According to HSE06 hybrid DFT, the calcium-scandium pair (Ca<sub>Al</sub>–Sc<sub>Al</sub>) in wurtzite aluminum nitride (space group P6<sub>3</sub>mc) (charge 0, spin 1/2, about C1 symmetry, nucleus: Al with 4 N at 1.86 to 1.90 Å, 1.9 Å from the atom with the most spin) (remark: the isotropic part lacks core polarization) has an aluminum-27 A-tensor principal value closest to zero of -25.8 MHz, an aluminum-27 A-tensor principal value ranked second by magnitude of -27.9 MHz and a largest-magnitude principal value of the ²⁷Al hyperfine tensor of -28.7 MHz.